formula  space group  system  functional  remark  result  experiment
As₃Fe₂Ti₄  -  (010) slab, t_film ≈ 11 Å, surface ∥ parent {10-10}_hex, Zr replacing the outermost Ti  optPBE-vdW  -  mean density of states in a window of roughly ±0.2 eV centred on E_F 0.887 states/eV per atom; spin polarisation of the electronic states near the Fermi level -21.50 %; maximum site-projected spin moment 2.077 Bohr magnetons  -
NiBi  Cmcm  (100) surface, 9.2 Å film  r²SCAN+rVV10  -  surface energy γ 0.97 J m-2  -
NPV₃  Cmcm  (110)-oriented surface, 8.8 Å slab  HISS  -  mean density of states in a window of roughly ±0.2 eV centred on E_F 0.454 states/eV per atom  -
Ga₃In₂P₃S₃  Pm  neutral gallium monovacancy (next to 4 P), 33-atom cell, chemical potentials of the pure elements  DFT (r2SCAN)  doubtful  ΔE_f 4.93 eV  -
CoMoV₂  Fm3̄m  neutral cobalt monovacancy, periodic cell with 32 atoms  DFT (r2SCAN)  -  mean density of states in a window of roughly ±0.4 eV centred on E_F 0.832 states/eV per atom; spin polarisation of the electronic states near the Fermi level 31.67 %; net spin magnetisation per cell 6.191 Bohr magnetons; maximum site-projected spin moment 1.388 Bohr magnetons  -
MgS₄Zn₃  Cm  (010)-oriented surface, 5.8 Å slab  DFT-PBEsol  -  surface energy γ 0.53 J m-2  -
CoSTe  -  selenium at the sulfur position in a sheet, site fraction 1/12  DFT (r2SCAN)  -  substitution energy 0.07 eV  -
Ba2Sr6Au  Fm-3m  (111) surface, 21.1 Å film  PET-OMat-S (machine-learned potential)  -  surface energy γ 0.19 J m-2  -
IrO₁₂Sc₆  R3̄  -  HISS  -  V/N 11.2 Å³ per atom  -
CrB-type BMn  -  lutetium at the manganese position, 12.5% Lu doping  DFT (r2SCAN)  -  mean density of states in a window of roughly ±0.4 eV centred on E_F 0.410 states/eV per atom; spin polarisation of the electronic states near the Fermi level 3.88 %; net spin magnetisation per cell 14.71 Bohr magnetons; maximum site-projected spin moment 2.480 Bohr magnetons  -
Cd₃STe₂  P3m1  (112̄0)-oriented surface, 11.1 Å slab  DFT-PBEsol  -  EA 4.16 eV  -
ErLiS₂  R3̄m  (112̄0)-oriented surface, 3.9 Å slab  DFT-PBEsol  -  maximum site-projected spin moment 2.745 Bohr magnetons  -
CoFeMn₈Pt₆  Fmmm  -  DFT-PBEsol  not the ground state  mass per unit volume 13.12 g/cc; average nearest-neighbour interatomic distance 2.571 Å; unit cell dimension a 6.474 Å; lattice constant b 8.233 Å; cell length c 16.39 Å; average distance from Fe to its 14 nearest neighbors 2.756 Å  -
Al₃Fe  P4₂/mnm  ruthenium at the iron position, site fraction 1/8  PET-OMat-S (machine-learned potential)  -  substitution energy -0.49 eV  -
Mn3Ge  Pm-3n  -  hybrid DFT (HSE06)  -  magnetic moment 3.08 μ_B/atom  Mn3Ge (D0_22, I4/mmm): saturation moment per atom = 0.23 μB (298 K, composition Mn3.4Ge)
Cs₂I₆Th  -  (111) slab, approximately 14 Å thick, indexed in the ordered unit cell, with Br on the outermost I sites  DFT-PBEsol  -  average nearest-neighbour interatomic distance 3.146 Å; height difference Δz between the highest and lowest atoms 9.961 Å; shortest interatomic distance between a substituted site and the remainder of the film 2.804 Å  -